optB88-vdW on rev-vdW-DF2 geometries predicts that an ordered monolayer of the thiol C6HF5S (R-SH → RS* + H*, R = pentafluorophenyl, H* on a surface anion) on pristine (-111) facet of monoclinic-phase ZrO2 (remark: not checked against measurements; a small difference, which magnifies errors) has an incremental reaction energy per added molecule (2.25 → 3.38 nm⁻², negative if exothermic) of -1.0 eV.

HISS gives an oxygen divacancy in quartz (silicon(IV) oxide) in P3221 (N↑ − N↓ equivalent to 1 μB at q = +1 and 0 μB at q = 0, higher-lying local minimum at q = +1) (remark: one charge is never the lowest (negative U); this method missed its lab check) a (+/0) donor level above the valence band of 2.25 eV and a (+/0) donor level below the conduction band of 6.73 eV.

r2SCAN ΔSCF on r2SCAN+rVV10 geometries predicts that a C atom (bonded to H, 2 C and Ru; one of 7 alike) of intact adsorbed Ru(EtCp)2 on p(2×2)-O/Ir(111) (0.25 ML, fcc hollow) (coverage 0.98 × 10¹⁴ cm⁻²) (remark: not checked against measurements; partly dissociated, with a bond stretched by over 18%) has an initial-state part of the C 1s shift (relative to C bonded to H, 2 C and Ru in gaseous Ru(EtCp)2, a mean over 7 such atoms, after adding the adsorbate-free surface's work function) of 2.25 eV.

r²SCAN gives an O atom (bonded to 1 Ga and 3 Zn; 3.38 Å from the defect) at an O vacancy (charge 0; the missing O was bonded to 4 Zn; nearest metals Zn at 1.4 Å, Zn at 1.4 Å, Zn at 1.7 Å, Zn at 3.1 Å and Zn at 3.4 Å) in amorphous Ga-Zn oxide (Ga:Zn = 1:2) (remark: such values missed their lab check; a learned potential made the glass; the sign means little, as η is near 1) an oxygen-17 quadrupolar coupling C_Q of -1.91 MHz and an asymmetry parameter η of the electric field gradient tensor of 0.92.

HSE06 predicts that Hf at the Y position in cubic yttrium sesquioxide (Y site with 6 O ligands, mean bond length 2.28 Å, net spin moment 0 μB when the charge is +1 and 1 μB when it is 0, metastable geometry at charge +1) has a (+/0) donor level above the valence band of 5.16 eV and a (+/0) donor level below the conduction band of 0.50 eV.

G0W0@ωB97X-D3(BJ)//ωB97X-D3(BJ) gives gaseous Ta(OH)3 (name: trihydroxotantalum) (remark: not checked against measurements) a negative of the energy of occupied level 1 relative to vacuum, counted from the highest, degenerate levels grouped of 6.0 eV, a negative of the energy of occupied level 2 relative to vacuum, counted from the highest, degenerate levels grouped of 12.3 eV, a negative of the energy of occupied level 3 relative to vacuum, counted from the highest, degenerate levels grouped of 12.9 eV, a negative of the energy of occupied level 4 relative to vacuum, counted from the highest, degenerate levels grouped of 17.5 eV, a negative of the energy of occupied level 5 relative to vacuum, counted from the highest, degenerate levels grouped of 18.3 eV and a negative of the energy of occupied level 6 relative to vacuum, counted from the highest, degenerate levels grouped of 30.7 eV.

binary-encounter-Bethe (BEB) theory on G0W0 levels//ωB97X-D3(BJ) predicts that gaseous c-C4H7F (name: fluorocyclobutane) (remark: this method missed its lab check) has a σ_max (total electron-impact ionization) of 11.3 Å².

HSE06 gives C at the Zn position in zinc-blende ZnS in F-43m a most positive stable charge state of 2 e.

r2SCAN+rVV10 gives one He atom in GeSe glass (at one cell's bottleneck, in a ring of 11 Ge and 5 Se atoms, centred 2.15 Å from the nearest atom of the undisturbed glass, closest contact He to Se 2.54 Å) (remark: not checked against measurements; a learned potential made the glass) a permeation barrier (highest point on the lowest-barrier path through the glass, relative to the free gas) of 0.64 eV, an activation energy for diffusion, from the most stable site to the top of the easiest path through the glass of 0.58 eV and a ZPE correction to the permeation barrier of 0.05 eV.

r2SCAN+rVV10 predicts that a C atom (bonded to H, 2 C and Ru, and to Hf of the surface) of intact adsorbed Ru(EtCp)2 on amorphous HfO2 with a surface fluorine density of 6.7 nm⁻² (coverage 0.84 × 10¹⁴ cm⁻²) (remark: one small patch, and a learned potential made the glass; the surface is metastable, as it has a lower form) has a carbon–hydrogen bond length of 1.09 angstrom, a d(C–C) of 1.44 angstrom, a carbon–ruthenium bond length of 2.15 angstrom, an adsorbate–substrate bond distance d(C–Hf) of 2.87 angstrom and a height h above the top non-H atom of the adsorbate-free slab of -0.9 angstrom.

PBEsol on HSE06 geometries predicts that O at the C position complexed with Si on the C site in 4H-carborundum (4H polytype, charge +1, spin 1/2, on the hexagonal site of C and the quasi-cubic site of C, about Cs symmetry, nucleus: O with 3 Si at 1.78 to 1.81 Å, part of the defect, 2.7 Å from the atom with the most spin) (remark: this charge is never the stable one) has a ¹⁷O A_iso of -143 MHz, an axial component of the ¹⁷O hyperfine tensor, (A∥ − A_iso)/2 of -7.64 MHz, a ¹⁷O quadrupole coupling constant of 5.94 MHz and a site spin magnetisation (Voronoi-cell integration) of 0.096 electrons.

HSE06 on r2SCAN geometries predicts that an O atom (bonded to 1 In, 1 Ga and 2 Zn; 2.93 Å from the defect) at an O vacancy with one H 2.1 Å away (charge -1; as H on metal; the missing O was bonded to 1 In, 1 Ga and 1 Zn; the metals nearest to the vacant site are Zn at 1.5 Å, Ga at 1.6 Å, In at 2.4 Å, Ga at 3.1 Å and Zn at 3.3 Å) in amorphous mixed oxide of indium, gallium and zinc in the atomic proportions 1:3:2 (remark: such values missed their lab check; a learned potential made the glass; the structure isn't a minimum in HSE06; metals trap two of the electrons, and in HSE06 such forms are almost never as stable as charge +1) has an oxygen-17 quadrupolar coupling C_Q of -2.33 MHz.